Computed values

Task: estimate the DFT-PBEsol result for Mg3CdO4 in Pm-3m (at 1.5 GPa).
Answer: atomic volume 10.5 Å3/atom

Q: What does DFT-PBE give for CaCNSb in R3m (at 1 GPa)?
A: The atomic volume is 23.2 Å3/atom.

Task: estimate the PBE+D3(BJ) result for VWN₂Se₂ in P4/mmm, tetragonal (biaxially strained by +3% in the (001) plane).
Answer: unit-cell parameter a 4.150 Å, unit-cell parameter c 5.121 Å, density 7.921 g/cm³, mean nearest-neighbor separation 2.237 Å, minimum first-shell coordination distance d_min of Se 2.560 Å and first-shell Se bond distance (max.) 2.935 Å

Q: What does rVV10 give for FeTaSe₄ in P6̄m2, hexagonal (opposite spins on successive (101̄0) layers)?
A: The calculated energy band gap is 0.00 eV.

Task: estimate the DFT (LDA) result for CuInAsCl in I2₁2₁2₁, orthorhombic (biaxially strained by +1% in the (100) plane) (remark: doubtful).
Answer: density of states within about 0.2 eV of the Fermi energy 0.025 states/eV per atom

Q: What does DFT (r2SCAN) give for Ca5ZnO6 in P-6m2 (+1.5% biaxial strain in the (0001) plane)?
A: The atomic volume is 16.1 Å3/atom.

Task: estimate the GFN1-xTB (tight binding) result for anti-CdI2-type Ti2O in P-3m1 (at 2 GPa).
Answer: atomic volume 12.4 Å3/atom

Task: estimate the DFT-PBE result for MnFePdNi5 in Amm2 (+3% biaxial strain in the (001) plane).
Answer: atomic volume 12.2 Å3/atom